Simulation summary

At the DFT-HSE06 level, the Nb-F pair (Nb(Zr)–F(O)) in monoclinic zirconia (energetically preferred configuration in each charge state) (remark: the supercell may bias an open shell's anisotropy; not checked against measurements) shows a lowest principal value of the elastic dipole (positive if it expands the crystal) (charge +1, Fermi level at the valence band top) of -6.1 eV, a middle principal value of the elastic dipole (positive if it expands the crystal) (charge +1, Fermi level at the valence band top) of -0.6 eV and a highest principal value of the elastic dipole (positive if it expands the crystal) (charge +1, Fermi level at the valence band top) of 0.5 eV.

According to r2SCAN ΔSCF on r2SCAN+rVV10 geometries, a C atom (bonded to O and 2 C) of intact adsorbed hexafluoroacetylacetone (enol) on bare anatase TiO2(101) (coverage 0.86 per nm²) (remark: not checked against measurements; at best metastable, as a reacted form is lower) has a core-level C 1s binding-energy shift (relative to C bonded to O and 2 C in gaseous Hhfac, 1.23, 1.43 and 1.54 Å from its heavy neighbours) of -2.50 eV, an initial-state part of the C 1s shift (relative to C bonded to O and 2 C in gaseous Hhfac, 1.23, 1.43 and 1.54 Å from its heavy neighbours) of -1.02 eV and a final-state (screening) part of the C 1s shift (relative to C bonded to O and 2 C in gaseous Hhfac, 1.23, 1.43 and 1.54 Å from its heavy neighbours) of -1.48 eV.

According to r2SCAN + transition-state theory, interstitial H in amorphous In-Hf-Zn oxide (In:Hf:Zn = 3:1:2) (145-atom sample no. 6) (remark: a learned potential made the glass; the activation energy is too high, to judge by measurements on In-Ga-Zn oxides; corrected for the glass's own relaxation) has an activation energy of the defect's diffusivity (charge +1, 100 to 400 °C) of 1.65 eV and a log10 of the diffusivity's Arrhenius prefactor in cm²/s (charge +1, 100 to 400 °C) of -0.9.

According to DFT-r2SCAN, an O atom (bonded to 3 In and 1 Zn; 2.71 Å from the defect) at an O vacancy holding two H (charge 0; as two H on metals; the missing O was bonded to 3 In; nearest metals In at 1.9 Å, In at 2.3 Å, In at 2.4 Å, Zn at 3.2 Å and Zn at 3.3 Å) in amorphous In-Zn mixed oxide with a molar In-to-Zn ratio of 1:1 (remark: such values missed their lab check; a learned potential made the glass; includes a lasting rearrangement of the glass; the sign means little, as η is near 1) has a quadrupole coupling C_Q of ¹⁷O of -1.68 MHz and a field-gradient asymmetry η of 0.95.